r2SCAN run on a-InGaZnO4 obtained at a quenching rate of 3 K ps⁻¹, In atom (with a share of the trapped electrons; neighbours O at 2.16, 2.22, 2.24, 2.27 and 2.36 Å; nearest metal Ga at 2.76 Å; 4.39 Å from the defect) at interstitial H (charge -1; as a hydroxyl; nearest metals Zn at 2.3 Å, Zn at 2.5 Å, In at 2.6 Å, In at 2.6 Å and Ga at 3.0 Å) (remark: such values missed their lab check, which had only other elements; a learned potential made the glass; it may ionize in a larger cell; metals trap two of the electrons, and in HSE06 such forms are almost never as stable as charge +1) finished: quadrupole coupling C_Q of ¹¹⁵In = 128 MHz, field-gradient asymmetry η = 0.59
LAK on r2SCAN geometries run on amorphous In-Ga-Zn-O (In:Ga:Zn = 2:1:1), In atom (bonded to 6 O; 3.03 Å from the defect) at interstitial H (charge -1; as a hydroxyl; nearest metals Zn at 2.5 Å, Ga at 2.8 Å, In at 2.8 Å, In at 3.0 Å and In at 3.0 Å) (remark: such values missed their lab check, which had only other elements; a learned potential made the glass; it may ionize in a larger cell; metals trap two of the electrons, and in HSE06 such forms are almost never as stable as charge +1) finished: quadrupole coupling C_Q of ¹¹⁵In = 177 MHz
r2SCAN run on amorphous In-Ga-Zn oxide (In:Ga:Zn = 10:1:1), In atom (bonded to 5 O; to 6 O without the defect; 2.62 Å from the defect) at an O vacancy holding two H (charge +2; as one H on metal and a hydroxyl; the missing O was bonded to 3 In and 1 Zn; nearest metals In at 1.9 Å, In at 2.3 Å, Zn at 2.6 Å, In at 2.8 Å and In at 3.4 Å) (remark: such values missed their lab check, which had only other elements; a learned potential made the glass) finished: quadrupole coupling C_Q of ¹¹⁵In = 311 MHz, field-gradient asymmetry η = 0.45